Simulation summary

Ba2SiO2S2 (P2_1/m), (010) facet, 12.1 Å film; r2SCAN+D4; calculated band gap Eg 3.71 eV
TaNbW2 (P4/mmm), (110) facet, 6.8 Å film; PBEsol; calculated band gap Eg 0.00 eV